{"formula": "TiNiAl2", "sg": "P4/mmm", "xc": "DFT-PBEsol", "unit cell dimension a [Å]": 2.825, "lattice parameter c [Å]": 6.867, "volumetric mass density [g/cm^3]": 4.863, "⟨dNN⟩ [Å]": 2.558, "shortest interatomic distance [Å]": 2.475}
{"formula": "Ag₃Al(001)", "sg": "C2/c, No. 15", "case": "7.0-Å-thick slab", "xc": "mBEEF", "electron work function [eV]": 4.7}
{"formula": "GeAs₂Te₄", "sg": "R3̄m, No. 166", "xc": "rev-vdW-DF2", "calculated largest energy gap near the Fermi level [eV]": 0.235, "calculated HOMO-LUMO gap [eV]": 0.235}
{"formula": "Ba₂MgAgAl₄", "sg": "C2/m, No. 12", "xc": "DFT-r2SCAN", "density of states within about 0.4 eV of the Fermi energy [states/eV per atom]": 0.608, "G_VRH [GPa]": 24.12, "aggregate Young's modulus Y (VRH) [GPa]": 60.16, "formation energy referenced to the R3̄m phases of BaAgAl₂ and BaMgAl₂ [meV/atom]": 1.326, "Poisson's ratio from the Hill-averaged bulk and shear moduli": 0.247, "longitudinal wave velocity of the polycrystalline aggregate [km s⁻¹]": 4.378}
{"formula": "PbBiPO₅", "sg": "P1̄, No. 2", "xc": "r2SCAN+rVV10", "conduction-band effective mass [m0]": 0.65}
{"formula": "Ti₅Se₄", "sg": "I4/m, No. 87", "case": "Na_Ti (7-fold site), with 10% sodium", "xc": "v2-sregTM", "density of states within about 0.4 eV of the Fermi energy [states/eV per atom]": 0.788}
{"formula": "ZrNbGa(100)", "sg": "P4/nmm, No. 129", "case": "7.6-Å-thick slab", "xc": "DFT-r2SCAN", "⟨dNN⟩ [Å]": 2.734, "film thickness (nucleus to nucleus) [Å]": 5.821, "shortest interatomic distance [Å]": 2.691}
{"formula": "Cu2ZnSiSe2Te2", "sg": "C2", "case": "In substituting for Zn, 25% In", "xc": "DD-PBE0", "remark": "doubtful", "calculated largest energy gap near the Fermi level [eV]": 0.383, "total magnetic moment per cell [Bohr magnetons]": 0.000, "highest spin magnetic moment among all atomic sites [Bohr magnetons]": 0.000}